Simulation summary

1. NbN (space group P-6m2), Co migration by the vacancy mechanism, on N's site, paired with a vacancy of N: r2SCAN (remark: not checked against measurements) solute-vacancy binding energy (positive if they attract) 1.39 eV
2. cubic NbC (niobium monocarbide) (space group No. 225), vacancy-mediated migration of Ru, on the C sublattice, in a pair with one C vacancy: PBEsol on r2SCAN geometries (remark: not checked against measurements; the ideal crystal is unstable in this method) solute-vacancy binding energy (positive if they attract) 0.04 eV
3. cubic ZrN (zirconium nitride) (space group No. 225), vacancy-mediated migration of Mo, on the Zr sublattice, in a pair with one Zr vacancy: r2SCAN (remark: not checked against measurements) solute-vacancy binding energy (positive if they attract) 0.15 eV
4. cubic TaC (tantalum carbide) (space group No. 225), vacancy-mediated migration of Li, on the Ta sublattice, in a pair with one Ta vacancy: r2SCAN (remark: not checked against measurements; the lowest pair isn't fully relaxed; may not be converged with the cell's size) solute-vacancy binding energy (positive if they attract) -0.21 eV
5. trigonal W2C (ditungsten carbide) (space group No. 162), vacancy-mediated migration of Co, on the W sublattice, in a pair with one W vacancy: RPBE on r2SCAN geometries (remark: not checked against measurements) solute-vacancy binding energy (positive if they attract) 0.39 eV
6. cubic HfN (hafnium nitride) (space group No. 225), vacancy-mediated migration of Ag, on the N sublattice, in a pair with one N vacancy: RPBE on r2SCAN geometries (remark: not checked against measurements) solute-vacancy binding energy (positive if they attract) 0.15 eV
7. tetragonal CuAl2 (copper dialuminide) (space group No. 140), vacancy-mediated migration of W, on the Al sublattice, in a pair with one Al vacancy: RPBE on r2SCAN geometries (remark: not checked against measurements) solute-vacancy binding energy (positive if they attract) 0.23 eV
8. orthorhombic NiSi (nickel monosilicide) (space group No. 62), vacancy-mediated migration of Al, at a Si lattice site with a paired Si vacancy, cell axes ordered b < a < c: RPBE on r2SCAN geometries (remark: not checked against measurements) solute-vacancy binding energy (positive if they attract) -0.07 eV